DFT results

When a Zn-site vacancy in ZnGaInO4 (#10) (Ga and Zn ordered in rows, charge -2, atom: Zn with 5 O at 1.96 to 2.12 Å, 3.1 Å from the defect) is calculated with HSE06 ΔSCF on r2SCAN geometries (remark: such values missed their lab check, which had only other elements), the binding-energy shift of the Zn 2p photoemission peak from its position in the defect-free material is -0.88 eV. When a Cu dopant on a Si site in zinc-blende SiGe (#216) (an ordered alloy, charge -2, spin 1/2, about Cs symmetry, nucleus: Si with 4 Ge at 2.40 to 2.41 Å, 6.12 Å from the atom with the most spin, mean of 2 alike) is calculated with HSE (remark: the isotropic part lacks core polarization), the ²⁹Si principal hyperfine coupling constant (smallest in magnitude) is -5.94 MHz, the median-magnitude eigenvalue of A(²⁹Si) is -6.20 MHz and the ²⁹Si A-tensor eigenvalue of greatest magnitude is -11.1 MHz. When an O interstitial paired with a Hf dopant on a Si site in quartz (SiO2) (#154) (charge 0, C1 symmetry, atom: the defect's O, with 1 O and 1 Hf as neighbours) is calculated with r²SCAN, the O–O–Hf bond angle is 72 °. We ran HISS on oxygen vacancy in amorphous In–Ga–Zn–O (In:Ga:Zn = 3:2:1) (N = 174 atoms, sample 3) (remark: a learned potential made the glass; not checked against measurements; corrected for the glass's own relaxation) and found that its minimax barrier for long-range diffusion starting at the lowest-energy site, charge state +2 is 1.42 eV. We ran HSE06 on r2SCAN+rVV10 geometries on layered hexagonal (held flat) Al0.83Sc0.17N with Ga on 8.33% of the cation sites (stress-free, one quasi-random Al36Sc8Ga4N48 cell) (remark: not checked against measurements) and found that its ΔE relative to wurtzite is 170.5 meV per formula unit. We ran BEEF-vdW on rev-vdW-DF2 geometries on an ordered monolayer of the carboxylic acid C7H6O2 (R-COOH → RCOO* + H*, R = phenyl, H* on a surface anion) on adsorbate-free monoclinic HfO2(-111) surface (remark: not checked against measurements; a small difference, which magnifies errors) and found that its ΔE_rxn per additional molecule for a coverage change from 2.29 to 4.58 nm⁻² (exothermic if negative) is -1.5 eV. When the fifth transition state in the aqueous cleavage of the Zr-O bond of Zr(OH)3-OZr(OH)3 (a cluster model of ZrO2) by H3PO4 (3 further explicit waters, etchant at 1 mol/L, a path on which the metal first binds the new group; at this point: Zr-O breaks) is calculated with B3LYP-D4/C-PCM, the internuclear distance of the scissile Zr–O bond to the leaving group is 3.106 angstrom and the magnitude of the imaginary frequency ν‡ is 109 1/cm. We ran rev-vdW-DF2//r2SCAN+rVV10 on RuO4 adsorbed on a full inhibitor layer of 1,2,4-triazole (bound by triazole → C2H2N3* + ½ H2; 5.6 per nm²), less one molecule per cell, on clean (100)-oriented TiN surface (1.78 nm² of surface per supercell) (remark: not checked against measurements) and found that its ΔE_ads for the molecularly adsorbed state (negative = stable) is -4.32 eV.